Task: estimate the r2SCAN result for ordered Sc$_{0.5}$Al$_{0.5}$N [R-3m, #166] (at 5 gigapascals).
Answer: lattice constant a 3.019 Å, lattice constant c 14.67 Å, density 4.299 g/cm³, mean distance to the nearest neighbour 2.101 Å, shortest distance from N to its first shell of neighbours 2.071 Å and longest distance from N to its first shell of neighbours 2.191 Å

Q: What does rev-vdW-DF2 give for SrZrN$_{2}$ [R-3m, #166] (remark: doubtful: it includes the strain energy of another functional's geometry)?
A: The formation energy is -1.56 eV per atom.

Q: What does M11-L give for LiCaCoH$_{6}$ [F-43m, #216] (biaxially strained by +2% in the (110) plane, cell otherwise fixed)?
A: The calculated smallest direct gap is 3.925 eV.

Task: estimate the MACE-MPA-0 (machine-learned potential) result for BaCaMg2 [P4/mmm].
Answer: shear modulus (Hill average) 13.34 GPa, Young's modulus (Hill average) 32.74 GPa, elastic constant C11 46.64 GPa, elastic constant C12 2.09 GPa, elastic constant C13 14.54 GPa and elastic constant C33 25.97 GPa

Task: estimate the PET-MAD-S 1.6+D3(BJ) (machine-learned potential) result for LaHI$_{2}$ [R3m, #160].
Answer: lowest optical phonon at the zone centre (negative if imaginary) 68.29 cm⁻¹

Q: What does LDA give for TaIrCoAl [R3m, #160] ((110) in-plane biaxial strain of -3%)?
A: The calculated band gap is 0.00 eV.

Task: estimate the MS2 result for Ga2TeS [C2/m] (remark: doubtful: it includes the strain energy of another functional's geometry).
Answer: formation energy -0.48 eV per atom

Q: What does PBEsol give for ZrTa$_{2}$C [Cmmm, #65] (remark: without LO-TO splitting)?
A: The highest zone-center phonon frequency is 749 cm⁻¹.

Task: estimate the r2SCAN result for B3N2As [P3m1] (at 2 GPa).
Answer: volume 8.2 Å³ per atom

Task: estimate the PET-OMat-S (machine-learned potential) result for CdAs$_{2}$ (cadmium diarsenide) [I4$_{1}$22, #98] (under uniaxial strain of -1.5% in the [110] direction).
Answer: energy relative to the unstrained cell 0.832 meV/atom and uniaxial stress, positive in tension -0.675 GPa

Task: estimate the PBEsol result for Ca2Ag3Sn [R-3m].
Answer: bulk modulus 64 GPa

Q: What does WC give for ordered Mg$_{0.25}$Zn$_{0.75}$Se$_{0.75}$Te$_{0.25}$ [P3m1, #156] ((11-20) in-plane biaxial strain of +1%)?
A: The volume is 24.9 Å³ per atom.